Simulation summary

r²SCAN+rVV10 gives a (11$\bar{2}$1) slab of GaSnSb (P6$_3$/mmc) a surface energy of 0.69 J/m2.
PBEsol predicts that a (111) slab of NbCrSn$_4$ (F222) has a surface energy of 1.12 J/m2.
r2SCAN gives the (110) surface of Ga8GeAs6Te (F-43m) a surface energy of 0.63 J/m2.
PBEsol predicts that a (211) slab of TiIn (P4/mmm) has a surface energy of 1.54 J/m2.
r2SCAN gives a (110) slab of GdCuCr$_4$S$_8$ (F$\bar{4}$3m) a surface energy of 0.69 J/m2.
r²SCAN+rVV10 gives a (100) slab of TlPm$_4$Se$_3$ (I4/mmm) a surface energy of 0.78 J/m2.
r2SCAN predicts that a (001) slab of α-Ta$_3$P has a surface energy of 2.69 J/m2.
r2SCAN gives the (101) surface of Ca2MnNbO6 (P1) a surface energy of 1.21 J/m2.
r2SCAN predicts that a (0001) slab of Fe$_6$CoIrPt (P$\bar{3}$m1) has a surface energy of 2.20 J/m2.
r²SCAN+D4 gives a (011) slab of Sb (Imma) a surface energy of 0.28 J/m2.
r²SCAN+rVV10 predicts that the (021) surface of NaTlBr4 (P212121) has a surface energy of 0.19 J/m2.
PBEsol predicts that a (010) slab of Be$_2$As$_2$O$_7$ (P$\bar{1}$) has a surface energy of 0.64 J/m2.
r2SCAN gives a (130) slab of TaMnAl (Cmcm) a surface energy of 2.33 J/m2.
PBEsol gives the (211) surface of Y2CoN2 (I4/mmm) a surface energy of 1.64 J/m2.
r2SCAN predicts that a (112) slab of MnGe$_2$ (I4/mcm) has a surface energy of 1.01 J/m2.
r²SCAN+rVV10 gives a (101) slab of stannite-type Cu$_2$HgSiTe$_4$ a surface energy of 0.49 J/m2.
r2SCAN gives the (100) surface of ScPtAs (F-43m) a surface energy of 1.33 J/m2.
r²SCAN+rVV10 gives the (10-10) surface of Tl4In2Se5 (P31m) a surface energy of 0.39 J/m2.
r2SCAN predicts that a (10$\bar{1}$1) slab of BaLaNbVO$_6$ (R$\bar{3}$) (remark: perhaps lowered by a distortion) has a surface energy of 1.24 J/m2.
r2SCAN gives a (001) slab of KTl$_3$Co$_8$S$_8$ (P4/mmm) a surface energy of 0.20 J/m2.
r2SCAN gives a (221) slab of Rb$_3$AgO (Pm$\bar{3}$m) (remark: may be polar) a surface energy of 0.19 J/m2.
r2SCAN gives a (112) slab of NaTcO(AsO$_4$) (Pnma) (remark: may be polar) a surface energy of 0.72 J/m2.
PBEsol gives a (103) slab of Fe$_2$Ni (I4/mmm) a surface energy of 2.61 J/m2.
r2SCAN predicts that a (310) slab of LiFe$_4$N$_4$ (I4/m) has a surface energy of 1.37 J/m2.
r2SCAN predicts that a (001) slab of Fe$_2$GeO$_5$ (Pbam) (remark: may be polar) has a surface energy of 0.60 J/m2.
r2SCAN gives the (001) surface of La3MnPO3Te (P4/nmm) a surface energy of 0.73 J/m2.
r2SCAN gives a (110) slab of MoMn (Fd$\bar{3}$m) a surface energy of 2.40 J/m2.
r2SCAN predicts that a (11$\bar{2}$0) slab of Bi$_3$ZrIr$_4$O$_{14}$ (R$\bar{3}$m) has a surface energy of 1.18 J/m2.
r2SCAN gives a (311) slab of Fr$_2$AgBiBr$_6$ (Fm$\bar{3}$m) a surface energy of 0.22 J/m2.
r2SCAN gives a (332) slab of MnFe$_8$ (I4/mmm) a surface energy of 2.49 J/m2.
r2SCAN predicts that a (102) slab of Nb$_3$C$_2$ (Fddd) has a surface energy of 2.47 J/m2.
r2SCAN predicts that the (201) surface of NaBaHgSb (P4/nmm) has a surface energy of 0.41 J/m2.